CrMoO$_{6}$Y (P$\bar{3}$1c); r2SCAN+U; hole eff. mass (ab plane): 8.7 mₑ; hole eff. mass (c direction): 3.1 mₑ
CaMg$_{2}$Y (Fm$\bar{3}$m); r2SCAN meta-GGA; ΔE$_{f}$: -0.08 eV atom⁻¹
Zn2KCl5 (No. 11); r2SCAN+rVV10; E$_{hull}$: 36 meV/atom; E$_{coh}$: 2.98 eV atom⁻¹; density: 2.48 g/cm³
ZnSb (P-1); HSE06 hybrid DFT; calculated VBM–CBM gap: 0.00 eV; vs experimental value: ZnSb (orthorhombic, Pbca): band gap 0.56 eV (0 K)